First-principles data

| crystal | space group | case | method | lattice constant a [Å] | lattice constant c [Å] | mean distance from the doped site to its 6 nearest neighbours [Å] | change in volume per atom [%] |
|---|---|---|---|---|---|---|---|
| RuB | P-6m2 | Ni substituting for Ru, 1 in 18 | r²SCAN | 2.861 | 2.822 | 2.174 | -0.468 |